Simulation summary

The etch step (*O)3Si(NH2) + HF(g) + HF(g) → (*O)3SiF + HF(g) + NH3(g) (HF replacing NH2, with a second HF as the proton's relay) on α-cristobalite SiO$_{2}$(101) surface with 4.9 NH$_{2}$ groups per nm² (cell area 1.63 nm²) was studied in RPBE//r2SCAN+rVV10 (remark: r2SCAN+rVV10 missed its lab check on barriers; the surface is metastable, as it has a lower form), where its E$_{act}$ (adsorbed reactants → TS) equals 0.89 eV, its transition-state energy minus the sum of the isolated reactant energies equals 0.03 eV, its backward barrier from the surface-bound products equals 1.13 eV and its effective barrier (largest energy rise from an earlier to a later state along the pathway, including desorption) equals 0.89 eV.